Computed values

GGA-PBEsol run on In2GeO (space group I-42d) (remark: without LO-TO splitting) finished: highest zone-center phonon frequency = 330 cm⁻¹